MgZnNI in #160, P = 4 GPa
functional: PBE+D3(BJ)
cell volume per atom: 15.9 Å³ per atom